DFT results

C_i near the SiO2/4H-SiC interface, polar (0001) and (000-1) faces, Δz = 4.2 Å into 4H-SiC from interface 1 (SiO2 on the (0001) Si face), bonded to 1 C + 2 Si when q = +2 and to 1 C + 3 Si when q = -2 by HSE06 hybrid DFT (remark: one site in one model; one charge is only metastable; its depth differs with its charge; this method missed its lab check) -> Franck–Condon level for -1 → -2 above the valence band top of 4H-SiC 3.48 eV, ionic relaxation energy in charge state -2 after a vertical transition from charge state -1 0.29 eV, Franck–Condon level for -2 → -1 above the valence band top of 4H-SiC 2.86 eV, ionic relaxation energy in charge state -1 after a vertical transition from charge state -2 0.32 eV, ΔQ (-1/-2) 0.8 amu^½ Å